Task: estimate the DFT (PBEsol) result for the (110) facet of tetragonal Al2NiTi (P4/mmm, No. 123) (film thickness 6.0 Å).
Answer: average nearest-neighbor distance ⟨d_NN⟩ 2.511 angstrom, film thickness measured between the outermost atomic centers 4.090 angstrom and smallest interatomic separation 2.386 angstrom

Task: estimate the r2SCAN+D3(BJ) result for monoclinic SnNbTaO6 (C2, No. 5) (remark: doubtful).
Answer: average electron effective mass 1.64 m0

Q: What does DFT (PBEsol) give for orthorhombic RuTa2Sc (Immm, No. 71) (remark: without LO-TO splitting)?
A: The highest Γ-point phonon frequency is 267 cm-1.

Q: What does DFT (PBEsol) give for substitutional copper on the silver site in orthorhombic Al5Ag2Sr (Immm, No. 71) (substitution level 1/8)?
A: The density of states N(E) averaged over approximately E_F ± 0.4 eV is 0.292 states/eV per atom.

Task: estimate the BEEF-vdW result for the (001) facet of orthorhombic Ga2PtCa (Cmcm, No. 63) (film thickness 6.9 Å) (remark: doubtful: it includes the strain energy of another functional's geometry).
Answer: surface formation energy 0.94 J/m^2

Q: What does PET-OMat-S+D3(BJ) (machine-learned potential) give for the (11-20) facet of rhombohedral BiCuS2 (R-3m, No. 166) (film thickness 10.4 Å)?
A: The surface formation energy is 0.49 J/m^2.

Task: estimate the HISS+SOC result for the (010) facet of monoclinic AlGa4InSb6 (Cm, No. 8) (film thickness 6.5 Å) (remark: doubtful: it includes the strain energy of another functional's geometry).
Answer: surface formation energy 0.52 J/m^2

Q: What does DFT (r2SCAN) give for hexagonal LaH2F (P6_3mc, No. 186)?
A: The average volume per atom is 12.6 Å^3/atom.

Task: estimate the r2SCAN+rVV10 result for monoclinic Hf6C3N2O (C2/m, No. 12).
Answer: density of states N(E) averaged over approximately E_F ± 0.4 eV 0.223 states/eV per atom

Task: estimate the DFT (r2SCAN) result for the neutral selenium vacancy (site 1 of 7) in trigonal Pt4TiS3Se7 (P3m1, No. 156) (pure-element reservoirs, 45-atom supercell) (remark: doubtful: it includes the strain energy of another functional's geometry).
Answer: defect formation enthalpy ΔH_f 1.68 eV

Q: What does DFT (r2SCAN) give for substitutional indium on the titanium site (site 1 of 2) in trigonal Ti2NbSi3C6 (P3m1, No. 156) (substitution level 1/6)?
A: The density of states N(E) averaged over approximately E_F ± 0.4 eV is 0.181 states/eV per atom.

Q: What does DFT (r2SCAN) give for Sr2Pt2Sb3As (Amm2)?
A: The average volume per atom is 25.6 Å^3/atom.

Q: What does DFT (LDA) give for a neutral indium-on-potassium antisite defect in monoclinic InNaK2As2 (C2/c, No. 15) (pure-element reservoirs, 24-atom supercell) (remark: doubtful: it includes the strain energy of another functional's geometry)?
A: The defect formation enthalpy ΔH_f is 1.48 eV.

Q: What does r2SCAN+rVV10 give for a neutral S vacancy (site 3 of 3) in W3MoS3Te5 (P1) (24-atom cell, from the pure elements)?
A: The defect formation enthalpy ΔH_f is 4.06 eV.

Q: What does PET-MAD-S 1.6 (machine-learned potential) give for orthorhombic ordered Ta0.5Nb1.5Au (Imma, No. 74)?
A: The average volume per atom is 17.8 Å^3/atom.

Task: estimate the DFT (r2SCAN) result for Sn substituting for Ir in Nb3Ir (Pm-3n) (1 in 8).
Answer: energy of substitution 1.52 eV

Q: What does hybrid DFT (HSE06) give for substitutional lithium on the tin site in rock-salt tin monoselenide (substitution level 1/16) (remark: doubtful)?
A: The energy of substitution is -1.37 eV.

Q: What does DFT (r2SCAN) give for tetragonal vanadium digermanide (VGe2) (I4/mmm, No. 139)?
A: The density of states N(E) averaged over approximately E_F ± 0.2 eV is 0.410 states/eV per atom and the Fermi velocity averaged over the Fermi surface is 5.157 10⁵ m/s.

Task: estimate the DFT (PBEsol) result for a neutral Y vacancy in Y2Pt3PdGa4 (P-4m2) (30-atom cell).
Answer: density of states N(E) averaged over approximately E_F ± 0.4 eV 0.531 states/eV per atom

Task: estimate the hybrid DFT (HSE06) result for a (11-20)-oriented film of dimolybdenum carbide (Mo2C) (thickness ≈ 10 Å, W substituted for the outermost Mo).
Answer: density of states N(E) averaged over approximately E_F ± 0.2 eV 0.521 states/eV per atom

Task: estimate the DD-PBE0 result for Ir substituting for Zn in spinel ZnGa2O4 (Fd-3m) (1 in 4).
Answer: theoretical HOMO-LUMO energy gap ΔE_HL 2.568 eV, total spin magnetic moment of the cell 3 Bohr magnetons and largest single-site spin moment (m_max) 1.859 Bohr magnetons

Task: estimate the DFT (r2SCAN) result for a two-dimensional (2D) nanosheet of SnSb3Te6.
Answer: work function Φ 4.92 eV

Q: What does MACE-MPA-0 (machine-learned potential) give for monoclinic BiAs5Sb2Se4Te8 (Pm, No. 6) (remark: doubtful: it includes the strain energy of another functional's geometry)?
A: The formation energy from the elements is -0.07 eV atom⁻¹.

Q: What does GAM give for a neutral Ba vacancy in Ba2Pd6SnSb (C2/m) (30-atom cell, from the pure elements) (remark: doubtful: it includes the strain energy of another functional's geometry)?
A: The defect formation enthalpy ΔH_f is 2.51 eV.

Q: What does SOGGA give for the neutral palladium vacancy (next to 6 Pd and 6 Pt) in orthorhombic Pd3Pt4 (Immm, No. 71) (periodic cell with 35 atoms)?
A: The density of states N(E) averaged over approximately E_F ± 0.4 eV is 1.602 states/eV per atom.

Q: What does DFT (PBEsol) give for BaPtZn3 (Cmc21) (remark: without LO-TO splitting)?
A: The highest Γ-point phonon frequency is 193 cm-1.

Task: estimate the DFT (PBEsol) result for cubic ordered PuSb0.75P0.25 (Pm-3m, No. 221).
Answer: density ρ 10.38 g/cm³, average nearest-neighbor distance ⟨d_NN⟩ 3.017 angstrom, length of lattice vector a 6.033 angstrom, mean Sb–neighbor distance (6 nearest neighbors) 3.017 angstrom and mean P–neighbor distance (6 nearest neighbors) 3.017 angstrom

Task: estimate the hybrid DFT (HSE06) result for the (100) surface of Ni3B (I-4) (8.3 Å film) (remark: doubtful: it includes the strain energy of another functional's geometry).
Answer: surface formation energy 2.26 J/m^2

Q: What does DFT (r2SCAN) give for monoclinic SnSrBaS4 (P2_1/m, No. 11)?
A: The formation energy from the elements is -1.66 eV atom⁻¹.

Task: estimate the DFT (r2SCAN) result for monoclinic ordered GaP0.8Sb0.2 (Cm, No. 8).
Answer: length of lattice vector a 13.08 angstrom, lattice parameter b 3.948 angstrom and c-axis lattice parameter 9.672 angstrom

Task: estimate the DFT (r2SCAN) result for orthorhombic CoFe7 (Fmmm, No. 69) (remark: doubtful: it relaxed to a cell whose proportions differ from the given one's by over 8%).
Answer: density of states N(E) averaged over approximately E_F ± 0.4 eV 0.625 states/eV per atom, spin polarization near the Fermi level -52.79 % and largest single-site spin moment (m_max) 2.900 Bohr magnetons

Task: estimate the rev-vdW-DF2 result for substitutional gallium on the zinc site (next to 4 Al, 4 Ta and 4 Zn) in orthorhombic Al3Zn3Ta2 (Pmmm, No. 47) (substitution level 1/12).
Answer: density of states N(E) averaged over approximately E_F ± 0.4 eV 0.368 states/eV per atom